Calculated properties

Within DFT (r2SCAN), N at the Σ13 (510)[001] symmetric tilt grain boundary in bcc Mo (most stable interstitial site, one solute atom per 0.76 nm²) (remark: this method missed its lab check) is found to have a solute binding energy relative to an interstitial site in bulk Mo, negative if bound of -1.93 eV. C at the coincidence interface of Mo(110) with bcc Ta(110) (one solute atom per 0.63 nm², matched at 9:8 surface cells, rotated by 19.5°, Ta strained by 1.1% and 1.1%) was studied in DFT-PBEsol (remark: not checked against measurements; an idealized interface, with no sites tried inside the Ta; an atom of the conductor has entered the other material), where its solute trapping energy at the most stable trap site relative to an interstitial site in bulk Mo, negative if trapped equals -1.13 eV. Within DFT (r2SCAN), H at the coincidence interface of Mo(110) with Al-terminated α-Al2O3(0001) (most stable interstitial site, one solute atom per 0.77 nm², matched at 11:4 surface cells, rotated by 7.1°, Al2O3 strained by 2.4% and -3.9%) (remark: not checked against measurements; an idealized interface, with no sites tried inside the Al2O3; the cell's two interfaces act on each other across the thin layer) is found to have a solute binding energy relative to an interstitial site in bulk Mo, negative if bound of -1.23 eV. Within DFT (r2SCAN), B at the coincidence-site interface joining Mo(110) to TiN(001) (ground-state interstitial site, one solute per 0.84 nm² of interface, 12:10 surface-cell match, rotation angle 26.2°, TiN under -1.9% and -4.1% in-plane strain) (remark: not checked against measurements; an idealized interface, with no sites tried inside the TiN) is found to have a solute binding energy relative to an interstitial site in bulk Mo, negative if bound of -4.03 eV.